Calculated properties

We ran r²SCAN+rVV10 on RuTeSe [P2_13] and found that its ρ_calc is 8.61 g/cm³, its energy relative to competing phases is 12 meV/atom and its energy of cohesion is 4.44 eV per atom. We ran r²SCAN+rVV10 on ZnGa2SiN4 [I-42m] and found that its ρ_calc is 5.59 g/cm³, its energy relative to competing phases is 10 meV/atom and its energy of cohesion is 4.83 eV per atom. We ran r²SCAN on Li2Mn(CO3)F2 [Pbam] and found that its ρ_calc is 3.14 g/cm³, its energy relative to competing phases is 59 meV/atom and its energy of cohesion is 5.02 eV per atom. We ran r²SCAN+rVV10 on Ba3O2Te [Pmmn] and found that its ρ_calc is 5.62 g/cm³, its energy relative to competing phases is 85 meV/atom and its energy of cohesion is 5.02 eV per atom. When Ta9Ru7 [Pm-3m] is calculated with r²SCAN, the ρ_calc is 15.20 g/cm³, the energy relative to competing phases is 57 meV/atom, the energy of cohesion is 7.57 eV per atom and the electronic density of states at the Fermi level N(E_F) is 0.87 per eV per atom. We ran r²SCAN on YCo3O6 [C2/c] and found that its ρ_calc is 5.60 g/cm³, its energy relative to competing phases is 5 meV/atom and its energy of cohesion is 5.50 eV per atom. When NaHCl2 [R-3m] is calculated with r²SCAN+rVV10, the ρ_calc is 1.78 g/cm³ and the energy of cohesion is 2.88 eV per atom. We ran r²SCAN on LaMn2NTe2 [Imm2] and found that its ρ_calc is 5.66 g/cm³, its energy relative to competing phases is 19 meV/atom and its energy of cohesion is 4.39 eV per atom. When SnO2 (P42/mnm) is measured, the cohesive energy is 1381.1 kJ/mol (standard enthalpy of atomisation at 298 K). When SnO2 (cassiterite, P42/mnm) is measured, the density is 6.95 g/cm³ (single crystal). We ran r²SCAN on scrutinyite-type stannic oxide and found that its ρ_calc is 7.03 g/cm³ and its energy of cohesion is 4.83 eV per atom. As measured, MnSi (P213) has a density of 5.85 g/cm³ (cubic, theoretical density). We ran GGA-PBEsol on B20 manganese monosilicide and found that its ρ_calc is 6.17 g/cm³, its energy relative to competing phases is -72 meV/atom and its electronic density of states at the Fermi level N(E_F) is 0.69 per eV per atom. When ScHf2Ta4Nb8 [I4/mmm] is calculated with r²SCAN, the ρ_calc is 10.87 g/cm³, the energy relative to competing phases is 34 meV/atom, the energy of cohesion is 6.62 eV per atom and the electronic density of states at the Fermi level N(E_F) is 1.29 per eV per atom. We ran r²SCAN on Cs2Ir2AlAs2Se2 [P-4m2] and found that its ρ_calc is 6.81 g/cm³, its energy relative to competing phases is 122 meV/atom, its energy of cohesion is 4.21 eV per atom and its electronic density of states at the Fermi level N(E_F) is 0.14 per eV per atom.